DFT results

monoclinic Fe₁₃Ge₂ [C2/m], (010) face
functional: r2SCAN meta-GGA
γ_surf: 2.22 J/m²

cubic Nd₃Cu₃Bi₄ [I-43d]
functional: r2SCAN meta-GGA
remark: 4f levels left out
computed bandgap: 0.38 eV

orthorhombic Ba₂TiS₄ [Pnma], (001) face
functional: r2SCAN+rVV10
ionization potential (IP): 4.85 eV

monoclinic LuAs₃O₉ [Cc]
functional: r2SCAN+rVV10
elastic shear modulus: 22 GPa
modulus of elasticity: 55 GPa

SbI3Br2Cl6 [P-1]
functional: r2SCAN+rVV10
V/N: 32.7 Å³ per atom

triclinic Li₂Mn₃F₈ [P-1]
functional: r2SCAN+U
heat of formation: -3.00 eV per atom

orthorhombic CaCo₅P₃ [Cmcm]
functional: r2SCAN+DMFT at 600 K with a fixed double counting
magnetic-ion share of the DMFT DOS at the gap edge where that share is smaller (0 if gapless or if a wide band sets the gap): 0.00 %

tetragonal Pd₄Zn₃Al [I4/mmm]
functional: the RPA on formation and cohesion (on r2SCAN's orbitals)
cohesive energy in the random-phase approximation: 3.31 eV per atom
formation energy in the random phase approximation: -0.70 eV per atom